| compound | symmetry | theory | largest lasting magnetic moment of any d shell in the paramagnetic regime [Bohr magnetons] | largest equal-time local magnetic moment of any d shell [Bohr magnetons] | effective mass enhancement |
|---|---|---|---|---|---|
| Ru2TaZr | P4/mmm, No. 123 | PBEsol+DMFT | 0.110 | 1.491 | 1.107 |